rev-vdW-DF2 run on bare tetragonal SrTiO3(001), SrO-ended, ordered monolayer of the sulfonic acid C8H18O3S (R-SO3H → RSO3* + H*, R = octyl, H* on a surface anion), 2.2 molecules per square nanometre, with 2 in the computational cell (remark: this kind of calculation missed its lab check) finished: monolayer thickness (top atom of the uncoated surface to top atom of the molecules, excluding H) = 6.4 Å
rev-vdW-DF2 run on bare TiN(100), ordered monolayer of the sulfonic acid C10H5F17O3S (R-SO3H → RSO3* + ½ H2, R = 1H,1H,2H,2H-perfluorodecyl), 3.74 molecules per nm², 2 per cell (remark: this kind of calculation missed its lab check) finished: monolayer thickness (top atom of the uncoated surface to top atom of the molecules, excluding H) = 15.9 Å
rev-vdW-DF2 run on clean RuAl(110) surface, ordered monolayer of the alcohol C18H38O (R-OH → RO* + ½ H2, R = octadecyl), 5.32 molecules per square nanometre, with 2 in the computational cell (remark: this kind of calculation missed its lab check; r2SCAN+rVV10's magnetism here may be an artefact) finished: monolayer thickness (top atom of the uncoated surface to top atom of the molecules, excluding H) = 21.7 Å
rev-vdW-DF2 run on clean Ti(0001), ordered monolayer of the carboxylic acid C7H6O2 (R-COOH → RCOO* + ½ H2, R = phenyl), 3.85 molecules per square nanometre, with 2 in the computational cell (remark: this kind of calculation missed its lab check; r2SCAN+rVV10's magnetism here may be an artefact; a carboxylate has bent over, and binds through its carbon too; without spin, though the layer may be magnetic) finished: monolayer thickness (top atom of the uncoated surface to top atom of the molecules, excluding H) = 5.8 Å
rev-vdW-DF2 run on clean Al(111), ordered monolayer of the thiol C12H10S (R-SH → RS* + ½ H2, R = biphenyl-4-yl), 3.63 molecules per square nanometre, with 1 in the computational cell (remark: this kind of calculation missed its lab check) finished: monolayer thickness (top atom of the uncoated surface to top atom of the molecules, excluding H) = 8.4 Å
rev-vdW-DF2 run on clean Ag(111), ordered monolayer of the sulfonic acid C6H6O3S (R-SO3H → RSO3* + ½ H2, R = phenyl), 4.63 molecules per square nanometre, with 2 in the computational cell (remark: this kind of calculation missed its lab check) finished: monolayer thickness (top atom of the uncoated surface to top atom of the molecules, excluding H) = 7.2 Å